Simulation summary

Formula, Space group, Theory, Surface energy σ [J/m²]
Os2B(20-21) surface, P6_3/mmc, r2SCAN, 3.3
CsDyCdTe3(130) surface, Cmcm, r²SCAN+rVV10, 0.4